First-principles data

Calculations on a Si atom (bonded to 1 Si at 2.33 Å and 3 Ge at 2.41 to 2.42 Å; 2.4 Å into the Si0.25Ge0.75 from the interface) in a stack of SiO2 on relaxed Si0.25Ge0.75(001) with PBEsol ΔSCF on HSE06 geometries (remark: atoms' shifts narrowly missed their lab check; one small model of the interface; the alloy is an ordered stand-in; the frozen core made Si's shifts 12% too large in test molecules) yield a Si 2p BE shift (reference: mean peak position inside the Si0.25Ge0.75) of -0.02 eV, a ΔE_B(Si 2p, initial state) relative to the Si0.25Ge0.75 interior mean of -0.08 eV and a screening contribution to the Si 2p binding energy shift relative to the average in the Si0.25Ge0.75 interior of 0.06 eV.
With PBEsol ΔSCF on HSE06 geometries, we obtain for a Si atom (bonded to 2 O at 1.61 to 1.62 Å and 2 Si at 2.31 to 2.35 Å; bonded to the added O; 0.8 Å into the Si0.75Ge0.25 from the interface) at interstitial O (charge 0; 0.3 Å into the Si0.75Ge0.25 from the interface) in a stack of SiO2/Si0.75Ge0.25(110) system with the in-plane lattice parameter fixed to that of Si (remark: atoms' shifts narrowly missed their lab check; one small model of the interface; the frozen core made Si's shifts 12% too large in test molecules) a Si 2p core-level shift (CLS) from the mean binding energy inside the Si0.75Ge0.25 in the absence of the defect of 1.34 eV, a Si 2p core-level shift in the initial-state approximation, relative to the average for atoms inside the Si0.75Ge0.25 in the absence of the defect of 0.57 eV and a screening part of ΔBE(Si 2p) vs. avg. BE inside defect-free Si0.75Ge0.25 of 0.77 eV.